Computed values

We ran PBE on SmTl (space group Cmcm, No. 63) and found that its formation energy is -0.28 eV per atom.
We ran r2SCAN on B6GdHf2Ta (space group Pm, No. 6) and found that its formation energy is -0.77 eV per atom.
When Ba2F12Rb2V3 (space group R-3, No. 148) is calculated with r2SCAN+rVV10, the formation energy is -3.40 eV per atom.
We ran r2SCAN+rVV10 on AuBaFTe (space group P2_1/m, No. 11) and found that its formation energy is -2.10 eV per atom.